DFT results

## CaYMgAg (P4mm)
r2SCAN results
⟨V$_{Bader}$⟩(Ca): 16.7 Å3
⟨V$_{Bader}$⟩(Y): 20.5 Å3
⟨V$_{Bader}$⟩(Mg): 33.5 Å3
⟨V$_{Bader}$⟩(Ag): 36.6 Å3

## Fe4Ni15Si (P4/mmm)
r2SCAN results
⟨V$_{Bader}$⟩(Fe): 10.1 Å3
⟨V$_{Bader}$⟩(Ni): 10.9 Å3
⟨V$_{Bader}$⟩(Si): 11.0 Å3

## SrLaZn$_{3}$ (No. 63)
r2SCAN results
⟨V$_{Bader}$⟩(Sr): 20.4 Å3
⟨V$_{Bader}$⟩(La): 28.8 Å3
⟨V$_{Bader}$⟩(Zn): 26.8 Å3

## BSe2 (P21/c)
r²SCAN+rVV10 results
⟨V$_{Bader}$⟩(B): 7.6 Å3
⟨V$_{Bader}$⟩(Se): 32.1 Å3

## ScNb$_{2}$Ru$_{3}$ (No. 123)
r2SCAN results
⟨V$_{Bader}$⟩(Sc): 9.9 Å3
⟨V$_{Bader}$⟩(Nb): 13.2 Å3
⟨V$_{Bader}$⟩(Ru): 19.8 Å3

## Mn$_{2}$C (No. 58)
r2SCAN results
⟨V$_{Bader}$⟩(Mn): 10.8 Å3
⟨V$_{Bader}$⟩(C): 10.1 Å3

## Hf$_{2}$RuSi$_{2}$ (No. 12)
r2SCAN results
⟨V$_{Bader}$⟩(Hf): 14.5 Å3
⟨V$_{Bader}$⟩(Ru): 19.1 Å3
⟨V$_{Bader}$⟩(Si): 17.0 Å3

## YMgAl (No. 194)
r2SCAN results
⟨V$_{Bader}$⟩(Y): 18.5 Å3
⟨V$_{Bader}$⟩(Mg): 8.8 Å3
⟨V$_{Bader}$⟩(Al): 41.4 Å3

## FeU2Se5 (C2/c)
r2SCAN results
⟨V$_{Bader}$⟩(Fe): 11.8 Å3
⟨V$_{Bader}$⟩(U): 20.2 Å3
⟨V$_{Bader}$⟩(Se): 27.2 Å3

## Mn$_{2}$FeGeC (No. 12)
r2SCAN results
⟨V$_{Bader}$⟩(Mn): 10.6 Å3
⟨V$_{Bader}$⟩(Fe): 11.1 Å3
⟨V$_{Bader}$⟩(Ge): 19.1 Å3
⟨V$_{Bader}$⟩(C): 9.9 Å3

## C18H10N2SSe (Pmn21)
r²SCAN+rVV10 results
⟨V$_{Bader}$⟩(C): 10.1 Å3
⟨V$_{Bader}$⟩(H): 6.4 Å3
⟨V$_{Bader}$⟩(N): 16.9 Å3
⟨V$_{Bader}$⟩(Se): 28.5 Å3
⟨V$_{Bader}$⟩(S): 26.0 Å3

## BaCd2(PO4)2 (R-3)
r2SCAN results
⟨V$_{Bader}$⟩(Ba): 23.8 Å3
⟨V$_{Bader}$⟩(Cd): 13.8 Å3
⟨V$_{Bader}$⟩(P): 2.9 Å3
⟨V$_{Bader}$⟩(O): 14.2 Å3

## Ba$_{2}$Pd$_{6}$GeTe (No. 12)
r2SCAN results
⟨V$_{Bader}$⟩(Ba): 26.8 Å3
⟨V$_{Bader}$⟩(Pd): 21.8 Å3
⟨V$_{Bader}$⟩(Ge): 17.2 Å3
⟨V$_{Bader}$⟩(Te): 28.1 Å3

## Zr$_{5}$MoN$_{6}$ (No. 12)
r2SCAN results
⟨V$_{Bader}$⟩(Zr): 11.0 Å3
⟨V$_{Bader}$⟩(Mo): 13.7 Å3
⟨V$_{Bader}$⟩(N): 12.0 Å3

## La$_{3}$IrIn$_{3}$Sn$_{2}$ (No. 189)
r2SCAN results
⟨V$_{Bader}$⟩(La): 24.2 Å3
⟨V$_{Bader}$⟩(Ir): 27.3 Å3
⟨V$_{Bader}$⟩(In): 24.2 Å3
⟨V$_{Bader}$⟩(Sn): 34.3 Å3

## RhPdCu (No. 129)
r2SCAN results
⟨V$_{Bader}$⟩(Rh): 14.3 Å3
⟨V$_{Bader}$⟩(Pd): 15.1 Å3
⟨V$_{Bader}$⟩(Cu): 10.9 Å3

## Ti$_{2}$C (No. 60)
r2SCAN results
⟨V$_{Bader}$⟩(Ti): 12.0 Å3
⟨V$_{Bader}$⟩(C): 15.0 Å3

## Rh$_{2}$MnSi (No. 123)
r2SCAN results
⟨V$_{Bader}$⟩(Rh): 16.5 Å3
⟨V$_{Bader}$⟩(Mn): 11.4 Å3
⟨V$_{Bader}$⟩(Si): 8.9 Å3

## Ag$_{3}$Zn (No. 123)
r2SCAN results
⟨V$_{Bader}$⟩(Ag): 17.5 Å3
⟨V$_{Bader}$⟩(Zn): 13.3 Å3

## ZnFe2Cl8 (C2/m)
r²SCAN+U+rVV10 results
⟨V$_{Bader}$⟩(Zn): 10.3 Å3
⟨V$_{Bader}$⟩(Fe): 11.1 Å3
⟨V$_{Bader}$⟩(Cl): 30.5 Å3

## Mg$_{3}$PdZn (No. 12)
r2SCAN results
⟨V$_{Bader}$⟩(Mg): 7.0 Å3
⟨V$_{Bader}$⟩(Pd): 36.5 Å3
⟨V$_{Bader}$⟩(Zn): 30.0 Å3

## LaPt2In (Amm2)
r2SCAN results
⟨V$_{Bader}$⟩(La): 19.8 Å3
⟨V$_{Bader}$⟩(Pt): 24.4 Å3
⟨V$_{Bader}$⟩(In): 19.9 Å3

## LiCuThS$_{3}$ (No. 63)
r2SCAN results
⟨V$_{Bader}$⟩(Li): 4.6 Å3
⟨V$_{Bader}$⟩(Cu): 13.4 Å3
⟨V$_{Bader}$⟩(Th): 20.4 Å3
⟨V$_{Bader}$⟩(S): 29.9 Å3

## Sc$_{5}$PdIn$_{4}$ (No. 123)
r2SCAN results
⟨V$_{Bader}$⟩(Sc): 13.1 Å3
⟨V$_{Bader}$⟩(Pd): 25.5 Å3
⟨V$_{Bader}$⟩(In): 30.9 Å3